According to r²SCAN, Mg₄YAu₅ [P4/mmm] has a cell parameter a of 3.332 Å and a c-axis lattice parameter of 16.74 Å.
At the GGA-PBEsol level, Y₂Co₂In [P4/mbm] shows a cell parameter a of 6.982 Å, a c-axis lattice parameter of 3.912 Å, a ρ_calc of 7.149 g/cm³, a nearest-neighbor distance averaged over all atoms of 2.584 Å and a mean In–neighbor distance (4 nearest neighbors) of 2.820 Å.
According to r²SCAN, substitutional Al on the Zn site (site 1 of 3) in CdZn₃Se₄ [Cm] (sublattice concentration 1/12) has a cell parameter a of 15.17 Å, a lattice constant b of 4.101 Å, a c-axis lattice parameter of 7.127 Å, a mean dopant-site bond length (CN = 4) of 2.439 Å and a volume change per atom of 1.407 %.
At the r²SCAN level, CoNi₅ [P2/m] shows a cell parameter a of 3.488 Å, a lattice constant b of 3.475 Å, a c-axis lattice parameter of 5.507 Å, a ρ_calc of 9.240 g/cm³, a nearest-neighbor distance averaged over all atoms of 2.451 Å and a mean Co–neighbor distance (12 nearest neighbors) of 2.458 Å.